Simulation summary

Within PET-OMat-S (machine-learned potential), monoclinic In₃ScN₄ [No. 6] is found to have a bulk modulus of 123 GPa.